According to GGA-PBEsol, LaMg4Si3 in P4/mmm has a density of 3.166 g/cm³, a mean distance to the nearest neighbour of 2.693 Å, a lattice constant a of 4.418 Å, a lattice constant c of 8.608 Å and a mean distance from the La site to its 16 nearest neighbours of 3.423 Å.

According to PET-OMAD-S (machine-learned potential), Sc3TiN4 in Pm-3m has a shear modulus (Hill average) of 185.7 GPa, a Young's modulus (Hill average) of 440.7 GPa, an elastic constant C11 of 486.3 GPa, an elastic constant C12 of 108.0 GPa and an elastic constant C44 of 183.5 GPa.

At the GGA-PBEsol level, In2AlN2As in P3m1 shows a volume of 17 Å³ per atom.

At the GGA-PBE level, ordered CoGe0.25Si0.75 in R3 (ε_[1-100] = +2%, uniaxial) shows a lattice constant c of 7.778 Å, a density of 7.133 g/cm³, a mean distance to the nearest neighbour of 2.336 Å, a shortest distance from Si to its first shell of neighbours of 2.321 Å, a longest distance from Si to its first shell of neighbours of 2.834 Å and a mean transverse strain of -0.541 %.

At the r²SCAN level, In3P2As in P3m1 shows a formation energy of -0.4 eV per atom.

At the MACE-MPA-0 (machine-learned potential) level, ordered Hf0.5Ti0.5O2 in P-4m2 shows a volume of 11 Å³ per atom.

At the GGA-PBEsol level, Cu3PBi in P-6m2 shows a density of states within about 0.2 eV of the Fermi level of 0.511 states/eV per atom.

According to DFT-LDA, GaBNAs in P-6m2 (remark: without LO-TO splitting) has a highest zone-center phonon of 930 cm⁻¹.

According to GGA-PBE, ZnHfO3 in R3c has a calculated smallest direct gap of 3.461 eV.

At the r²SCAN level, a sheet of PtS2 (+2% biaxial strain in its plane) shows a calculated smallest direct gap of 2.029 eV.

According to HSE06@PBE, La2O2Se in P-3m1 (ε_[0001] = -2%, uniaxial) has a calculated band gap of 3.7 eV.

According to GGA-PBE, HfTa2WC4 in R3m has a density of states within about 0.2 eV of the Fermi level of 0.301 states/eV per atom.

According to MS2, Co3Ni2Si10 in Immm (ε_[100] = +2.4%, uniaxial) has a density of states within about 0.4 eV of the Fermi level of 0.204 states/eV per atom, an energy relative to the unstrained cell of 4.061 meV/atom and a uniaxial stress, positive in tension of 4.189 GPa.

At the optB88-vdW level, LaSc2In2N5 in R3m (remark: doubtful: it includes the strain energy of another functional's geometry) shows a formation energy of -1.0 eV per atom.

According to PBEsol+D3, ordered GaTe0.5Se0.5 in P3m1 (remark: doubtful: the gap is so narrow that the bands may be inverted) has a hole mass (harmonic mean over directions) of 0.101 m_e.

According to r²SCAN, ordered Si0.5Sn0.5 in Cm (remark: without LO-TO splitting) has a highest zone-center phonon of 421 cm⁻¹.